First-principles data

r²SCAN run on interstitial H in loosely packed, low-density amorphous InGaZnO4 (5.53 g/cm³), charge -1, as a hydroxyl whose O is bonded to In at 2.18 Å, In at 2.40 Å, In at 2.40 Å, with the next O 1.82 Å from H (remark: a learned potential made the glass; this method's wavenumbers just missed their lab check) finished: harmonic ν(O-H) = 3276 cm-1, bond length d(O-H) = 0.989 Å, Bader atomic charge of H = 0.61 e